Computed values

CuAu-ordered GaAs0.5P0.5 was studied in PBEsol+D3, where its mixing enthalpy with respect to F-43m GaP and F-43m GaAs equals 6.666 meV per atom.